{"formula": "trigonal GaBBi₂", "sg": "P3m1", "case": "(0001) plane strained biaxially by -0.8%", "xc": "PBEsol+D3(BJ)", "DOS near E_F (about ±0.2 eV) [states/eV per atom]": 0.232}